{"formula": "Zr₆AlO", "sg": "R3̄", "xc": "r²SCAN, with independent particles", "optical constant k of the film at 193 nm": 1.96, "film refractive index at 193 nm": 1.32, "thickness giving an optical density (OD) of 3 at a wavelength of 193 nm [nm]": 56}
{"formula": "Ti2WPd", "sg": "Fm-3m", "xc": "r²SCAN, with independent particles", "optical constant k of the film at 193 nm": 2.34, "film refractive index at 193 nm": 1.22, "thickness giving an optical density (OD) of 3 at a wavelength of 193 nm [nm]": 47}
{"formula": "Mn₂Co", "sg": "Cmcm", "xc": "r²SCAN, with independent particles", "optical constant k of the film at 193 nm": 1.94, "film refractive index at 193 nm": 1.04, "thickness giving an optical density (OD) of 3 at a wavelength of 193 nm [nm]": 58}
{"formula": "MnSi₂O₆", "sg": "P4₂/mnm", "xc": "r²SCAN+U with the gap of HSE06, with independent particles", "optical constant k of the film at 193 nm": 1.38, "film refractive index at 193 nm": 2.09}
{"formula": "La₆Ga₁₁TaO₂₈", "sg": "C2", "xc": "r²SCAN with the gap of HSE06, with independent particles", "optical constant k of the film at 193 nm": 0.32, "film refractive index at 193 nm": 2.49}
{"formula": "Pr₄GeSbTe₂", "sg": "P2/m", "xc": "r²SCAN+rVV10, with independent particles", "optical constant k of the film at 193 nm": 2.15, "film refractive index at 193 nm": 1.51}
{"formula": "MnNiAs", "sg": "P6̄2m", "xc": "r²SCAN, with independent particles", "optical constant k of the film at 193 nm": 1.95, "film refractive index at 193 nm": 2.08, "thickness giving an optical density (OD) of 3 at a wavelength of 193 nm [nm]": 54}
{"formula": "Mn₆Fe₇", "sg": "I4/mmm", "xc": "r²SCAN, with independent particles", "optical constant k of the film at 193 nm": 1.69, "film refractive index at 193 nm": 1.07}
{"formula": "Pa₃Ru₉B₂", "sg": "P3̄m1", "xc": "r²SCAN, with independent particles", "optical constant k of the film at 193 nm": 2.72, "film refractive index at 193 nm": 1.57}
{"formula": "Ni₂CuSi₄", "sg": "R3̄m", "xc": "r²SCAN, with independent particles", "optical constant k of the film at 193 nm": 2.39, "film refractive index at 193 nm": 1.65}
{"formula": "Ni₃Sn", "sg": "Fm3̄m", "xc": "r²SCAN, with independent particles", "optical constant k of the film at 193 nm": 1.94, "film refractive index at 193 nm": 1.98}
{"formula": "Ga₃AlSb₄", "sg": "P4̄3m", "xc": "r²SCAN+rVV10 with the gap of HSE06, with independent particles", "optical constant k of the film at 193 nm": 2.58, "film refractive index at 193 nm": 0.95}
{"formula": "La₃AlO", "sg": "Pm3̄m", "xc": "r²SCAN+rVV10, with independent particles", "optical constant k of the film at 193 nm": 1.72, "film refractive index at 193 nm": 0.98}
{"formula": "Tb₄IrAg", "sg": "F4̄3m", "xc": "r²SCAN, with independent particles", "optical constant k of the film at 193 nm": 1.69, "film refractive index at 193 nm": 1.27, "thickness giving an optical density (OD) of 3 at a wavelength of 193 nm [nm]": 65}
{"formula": "Cr2Ta2O11", "sg": "R-3m", "xc": "r²SCAN+U with the gap of HSE06, with independent particles", "optical constant k of the film at 193 nm": 1.46, "film refractive index at 193 nm": 1.87}
{"formula": "LaZnSbO", "sg": "P4/nmm", "xc": "r²SCAN+rVV10 with the gap of HSE06, with independent particles", "optical constant k of the film at 193 nm": 1.95, "film refractive index at 193 nm": 1.44}
{"formula": "TlFeO3", "sg": "Pnma", "xc": "r²SCAN+U with the gap of HSE06, with independent particles", "optical constant k of the film at 193 nm": 1.40, "film refractive index at 193 nm": 1.63}
{"formula": "Fe8Si", "sg": "C2/m", "xc": "r²SCAN, with independent particles", "optical constant k of the film at 193 nm": 1.59, "film refractive index at 193 nm": 1.46, "thickness giving an optical density (OD) of 3 at a wavelength of 193 nm [nm]": 69}
{"formula": "Pr₄IrAl", "sg": "F4̄3m", "xc": "r²SCAN, with independent particles", "optical constant k of the film at 193 nm": 2.05, "film refractive index at 193 nm": 0.85, "thickness giving an optical density (OD) of 3 at a wavelength of 193 nm [nm]": 56}
{"formula": "Cd2GeSiP4", "sg": "I-4", "xc": "r²SCAN with the gap of HSE06, with independent particles", "optical constant k of the film at 193 nm": 2.58, "film refractive index at 193 nm": 1.89}
{"formula": "chalcopyrite zinc silicon phosphide", "sg": "I4̄2d", "xc": "r²SCAN with the gap of HSE06, with independent particles", "optical constant k of the film at 193 nm": 2.77, "film refractive index at 193 nm": 2.20}
{"formula": "Ba₂Cd₂Bi₃", "sg": "C2/m", "xc": "r²SCAN+rVV10, with independent particles", "optical constant k of the film at 193 nm": 1.79, "film refractive index at 193 nm": 0.87}
{"formula": "ScMg₂Zn", "sg": "I4/mmm", "xc": "r²SCAN, with independent particles", "optical constant k of the film at 193 nm": 1.95, "film refractive index at 193 nm": 0.48, "thickness giving an optical density (OD) of 3 at a wavelength of 193 nm [nm]": 61}
{"formula": "Ti₂WGa", "sg": "P4/mmm", "xc": "r²SCAN, with independent particles", "optical constant k of the film at 193 nm": 2.78, "film refractive index at 193 nm": 1.31, "thickness giving an optical density (OD) of 3 at a wavelength of 193 nm [nm]": 39}
{"formula": "CdIn4Sb4Se", "sg": "R3m", "xc": "r²SCAN+rVV10 with the gap of HSE06, with independent particles", "optical constant k of the film at 193 nm": 2.22, "film refractive index at 193 nm": 1.04}
{"formula": "Ti2B3", "sg": "Cmcm", "xc": "r²SCAN, with independent particles", "optical constant k of the film at 193 nm": 1.92, "film refractive index at 193 nm": 1.88}
{"formula": "Zr₃O", "sg": "R3̄c", "xc": "r²SCAN, with independent particles", "optical constant k of the film at 193 nm": 2.03, "film refractive index at 193 nm": 1.24, "thickness giving an optical density (OD) of 3 at a wavelength of 193 nm [nm]": 55}
{"formula": "K₂Cd₃GeAs₄", "sg": "Ibam", "xc": "r²SCAN with the gap of HSE06, with independent particles", "optical constant k of the film at 193 nm": 2.39, "film refractive index at 193 nm": 1.19, "thickness giving an optical density (OD) of 3 at a wavelength of 193 nm [nm]": 46}
{"formula": "PrCuCd", "sg": "P6̄2m", "xc": "r²SCAN, with independent particles", "optical constant k of the film at 193 nm": 1.70, "film refractive index at 193 nm": 0.96}
{"formula": "Dy₁₁Ni₄In₉", "sg": "Cmmm", "xc": "r²SCAN, with independent particles", "optical constant k of the film at 193 nm": 2.03, "film refractive index at 193 nm": 1.11}
{"formula": "CsHg₃Bi", "sg": "Cmcm", "xc": "r²SCAN+rVV10, with independent particles", "optical constant k of the film at 193 nm": 1.33, "film refractive index at 193 nm": 0.81, "thickness giving an optical density (OD) of 3 at a wavelength of 193 nm [nm]": 86}
{"formula": "O1-NiO2", "sg": "P-3m1", "xc": "r²SCAN+U+rVV10 with the gap of HSE06, with independent particles", "optical constant k of the film at 193 nm": 1.35, "film refractive index at 193 nm": 1.24}